Calculated properties

HSE06 gives S_N–V_N in aluminium nitride (charge +1, spin 1/2, about C1 symmetry, nucleus: Al with 4 N at 1.88 to 1.89 Å, 6.02 Å from the atom with the most spin) (remark: the isotropic part lacks core polarization) a ²⁷Al isotropic hyperfine coupling constant of 14.6 MHz and a ²⁷Al dipolar hyperfine coupling b (A∥ = a_iso + 2b) of 1.39 MHz.